Calculated properties

Au3SnSb (P2/m) / DFT-PBEsol / formation energy -0.1 eV per atom
PbZnCdSn₂S₅ (I4mm) / PET-OMAD-S (machine-learned potential) / formation energy -0.5 eV per atom
ordered Ru₃Ge₀.₅Sn₀.₅ (R-3m) / WC (remark: doubtful: it includes the strain energy of another functional's geometry) / formation energy 0.2 eV per atom
ScAs (F-43m) / DFT-PBE (remark: doubtful: it includes the strain energy of another functional's geometry) / formation energy -0.9 eV per atom; vs lab value: ScAs (NaCl structure, Fm-3m): formation enthalpy -65.2 kcal/mol
Cs₂AuPI₆ (P4/mmm) / DFT (LDA) (remark: doubtful: it includes the strain energy of another functional's geometry) / formation energy -0.9 eV per atom
Hf₃Nb₃C₂N₄ (Cm) / DFT-r2SCAN / formation energy -1.4 eV per atom
K₂NbSbO₆ (Fm-3m) / AM05 (remark: doubtful: it includes the strain energy of another functional's geometry) / formation energy -2.0 eV per atom
TiWRu₂ (P4/mmm) / DFT-PBE / formation energy -0.3 eV per atom
α-Ti₃C₂Al / WC (remark: doubtful: it includes the strain energy of another functional's geometry) / formation energy -0.9 eV per atom
Mg₄PbSiO₈ (F-43m) / MACE-MPA-0 (machine-learned potential) / formation energy -2.4 eV per atom
Mo₂AgTe₄ (Fd-3m) / DFT-PBEsol / formation energy 0.1 eV per atom
Sr2SnTiO6 (P4/mmm) / DFT-PBEsol / formation energy -2.8 eV per atom
Cu₂ZrP₂ (P-3m1) / DFT-PBE (remark: doubtful: it includes the strain energy of another functional's geometry) / formation energy -0.7 eV per atom
Pb₂SiN₄ (Cc) / DFT-PBE / formation energy 0.5 eV per atom
ordered Nb₀.₅Ta₀.₅ (Pm-3m) / DFT (LDA) / formation energy 0.0 eV per atom
Pb2ZnCl6 (I4/mmm) / PET-OMAD-S (machine-learned potential) / formation energy -1.0 eV per atom
TaW₂N₃ (P-6m2) / DFT-PBE / formation energy -0.4 eV per atom
ScGaAl2O6 (R3) / SevenNet-0 (machine-learned potential) / formation energy -2.8 eV per atom
HfSiC₂ (P3m1) / DFT (LDA) (remark: doubtful: it includes the strain energy of another functional's geometry) / formation energy -0.1 eV per atom
ordered Zr₀.₁₂₅Hf₀.₈₇₅Si (Pmmm) / DFT-PBEsol / formation energy -0.6 eV per atom
GeSiC2 (P-6m2), P-6m2 order with 50% unlike pairs / rev-vdW-DF2 / formation energy 0.5 eV per atom
SnTe (P6₃/mmc) / rev-vdW-DF2 / formation energy -0.1 eV per atom; vs lab value: SnTe (Fm-3m): formation enthalpy -60.7 kJ/mol (298 K)
Bi₄PO₄Cl (C2/m) / SevenNet-l3i5 (machine-learned potential) / formation energy -0.9 eV per atom
TiWO₅ (Pmn2₁) / DFT-PBEsol / formation energy -2.5 eV per atom
ordered Sn₁.₅Ge₀.₅C (P3m1) / DFT (LDA) / formation energy 0.7 eV per atom
Mg₄TiSnO₈ (P2/m) / DFT-PBEsol / formation energy -2.6 eV per atom
Ga₄I₇ (R-3m) / DFT-r2SCAN / formation energy -0.5 eV per atom
SiHfCN (P4/mmm) / MACE-MPA-0 (machine-learned potential) / formation energy -0.3 eV per atom
NbWO₅ (I4mm) / DFT-PBE (remark: doubtful: it includes the strain energy of another functional's geometry) / formation energy -2.2 eV per atom
Ni₂As₂VO₈ (P2₁/c) / PBE+U / formation energy -1.7 eV per atom
Al₃B₅Sb₈ (Pm) / DFT (LDA) (remark: doubtful: it includes the strain energy of another functional's geometry) / formation energy 0.4 eV per atom
GeSb₂S₄ (R-3m) / PET-MAD-S 1.6 (machine-learned potential) (remark: doubtful: it includes the strain energy of another functional's geometry) / formation energy -0.1 eV per atom